Compound, Symmetry, System, Theory, Remark, Result, experiment
tetragonal BeMgGe2As4, I-42m, -, r²SCAN, -, energy of formation -0.3 eV per atom, -
tetragonal LuMgNO, P4/mmm, -, HSE, -, lowest optical phonon at the zone centre (negative if imaginary) 101.5 cm⁻¹, -
orthorhombic LaYW2N6, Amm2, -, PET-OMAD-S+D3(BJ) (machine-learned potential), -, bulk modulus 145 GPa, -
orthorhombic Zn2Hg2SSeTe2, Fmm2, -, HSE, -, energy of formation -0.5 eV per atom, -
tetragonal TiZrSb, I4mm, -, HSE, -, energy of formation -0.5 eV per atom, -
monoclinic CrAgTe4, P2/m, -, DFT-LDA, not the ground state, density of states within about 0.2 eV of the Fermi level 0.423 states/eV per atom; spin polarisation near the Fermi level -21.11 %; largest spin moment on one atom 2.757 μB, -
orthorhombic TiMoSi4C6, Pmm2, -, HSE, -, energy of formation -0.1 eV per atom, -
4H-germanium, -, starting from the P63/mmc structure, r²SCAN, without LO-TO splitting, top optical phonon 297 cm⁻¹, "Ge (diamond type, Fd-3m): highest zone-centre phonon = 301 cm⁻¹ (Raman scattering)"